DFT results

With transition-state theory on optB88-vdW//r²SCAN+rVV10 (no better than guessing on published processes), we obtain for the initial uptake of bis(cyclopentadienyl)dihydridomolybdenum after the inhibitor bis(dimethylamino)dimethylsilane (100 Pa; a layer with a one-molecule gap in each cell wherever it stays) on clean molybdenum (110) versus OH-terminated amorphous SiO2 (4.1 OH/nm²) (P_prec = 10 Pa) (remark: r2SCAN+rVV10 missed its lab check on sticking probabilities; first steps on ideal surfaces, not a film's selectivity; one patch of a glass that a learned potential made; the slab has a lower form; this approach missed its lab check on selectivity; uptake on Mo(110) may be too high; uptake on SiO2 is rough) a log10 of the uptake rate on Mo(110) over that on SiO2 (150 °C) of 23.5, a log10 of the uptake rate on Mo(110) over that on SiO2 (250 °C) of 19.8 and a log10 of the uptake rate on Mo(110) over that on SiO2 (350 °C) of 17.3.